| Compound | Symmetry | Case | Theory | Remark | Result |
|---|---|---|---|---|---|
| Ag2 S2 Sn1 Te1 | Cmc21 | (100) surface, 12.3 Å film | HISS | doubtful: it includes the strain energy of another functional's geometry | surface energy 0.2 J/m² |
| beryllium diphosphide | P21/c | (001) surface, 6.9 Å film | HSE06 | - | calculated smallest direct gap 2.107 eV |
| Au1 Ni1 Rh1 Zn3 Zr3 | P3 | neutral antisite Au on the Zr sublattice (Au_Zr), 27-atom cell | HISS | - | density of states within about 0.4 eV of the Fermi level 0.478 states/eV per atom |
| CaLa9Y2 | P4/mmm | neutral Y interstitial, 24-atom cell | HSE06 | - | density of states within about 0.4 eV of the Fermi level 0.966 states/eV per atom |